Task: estimate the r2SCAN+U result for MgZnMnSiO$_{6}$ (space group Cmce, orthorhombic).
Answer: saturation magnetization 0.33 T

Task: estimate the r2SCAN+U result for V4Mo2O13 (space group P1).
Answer: saturation magnetization 0.30 T